Compound; Symmetry; Method; Cell volume per atom [Å³ per atom]
FrCmS2; R-3m, #166; r²SCAN+rVV10; 30.7
CaMg2Zn; Cmcm; DFT-r2SCAN; 24.2
Ga3PtY2; Fmmm, #69; DFT-r2SCAN; 20.2
Zn3RuY2; R-3m, #166; DFT-r2SCAN; 18.1
AlAg2CuSc4; R-3m, #166; DFT-r2SCAN; 19.1
Rh2Sr5; C2/c, #15; DFT-r2SCAN; 34.2
Tb2Mn12P7; P-6; DFT-r2SCAN; 14.2
Y4La; R-3m, #166; DFT-r2SCAN; 34.3
Sc2Ge; Pnma, #62; DFT-r2SCAN; 20.2
PaY3Tl3S8; R-3m, #166; r²SCAN+rVV10; 27.7
CaMg14TiO16; P4/mmm; r²SCAN+U; 9.8
Ni4MnCa2As3; P-4m2, #115; DFT-r2SCAN; 15.9
Ti7LiRb3O16; P1, #1; DFT-r2SCAN; 13.5
Cu4RbF8; C2/m, #12; r²SCAN+U; 17.5
RhSi2O13P3; P321, #150; DFT-r2SCAN; 13.2
Ru6MgAs4; P-6m2, #187; DFT-r2SCAN; 15.0